RhPdZnGa (P4mm, No. 99), (110)-oriented surface, 8.6 Å thin film by r2SCAN => mean nearest-neighbour (NN) spacing 2.544 angstrom, slab thickness d between the centres of the outermost atoms 6.775 angstrom, shortest interatomic distance d_min 2.463 angstrom
TiRh4Al5 (P4/mmm, No. 123), (110)-oriented surface, 8.3 Å thin film by r2SCAN+SOC (remark: doubtful: it includes the strain energy of another functional's geometry) => γ_surf 2.00 J/m²
Ba2AuP (R3m, No. 160) by DD-RSH-CAM => computed maximum gap around the Fermi energy 1.446 eV, computed HOMO-LUMO energy gap ΔEHL 1.446 eV
In3P2Sb (Cm, No. 8), Pb substituting for In (site 6 of 6), on 1 of 18 sublattice sites by r2SCAN => a 14.41 angstrom, cell parameter along the b axis 4.344 angstrom, unit cell dimension c 12.30 angstrom, doped-site bond distance d_avg, averaged over the 4 nearest neighbours 2.817 angstrom, relative change in volume per atom 1.064 %
Ba3Sc2NbO9 (P-3m1, No. 164), neutral interstitial H, supercell size: 30 atoms by PBEsol => DOS near EF (about ±0.4 eV) 0.434 states/eV per atom
ScTiN (Pnma, No. 62), (100)-oriented surface, 10.6 Å thin film by LDA (remark: doubtful: the cells may differ in a second way, such as a distortion that only some of them made, so their differences needn't come from the stated change) => WF 3.42 eV
BaZn2 (Imma), Sr substituting for Ba, 1 in 8 by PBEsol => DOS near EF (about ±0.4 eV) 0.666 states/eV per atom
HgTe (F-43m) by LAK => computed HOMO-LUMO energy gap ΔEHL 0.000 eV
CeSn (P63/mmc, No. 194), (10-10)-oriented surface, 11.3 Å thin film by PBEsol (remark: doubtful) => DOS near EF (about ±0.2 eV) 6.851 states/eV per atom
WSi2C3 (P3m1, No. 156), neutral C vacancy (next to 4 Si), 24-atom host supercell, chemical potentials taken from the elemental phases by TM => energy of formation 1.96 eV
MgAl2O4 (Cmcm), Ni substituting for Al, 1 in 20 by PBEsol+SOC => total magnetization of the cell 1 μ_B, maximum atom-resolved spin moment 0.725 μ_B, largest orbital moment magnitude on any atom 0.034 μ_B
CaIn2Te4 (Cccm), Br substituting for Te (site 2 of 2), 1 in 16 by r2SCAN => a 7.282 angstrom, cell parameter along the b axis 11.49 angstrom, unit cell dimension c 11.61 angstrom, doped-site bond distance d_avg, averaged over the 2 nearest neighbours 3.073 angstrom, relative change in volume per atom -0.534 %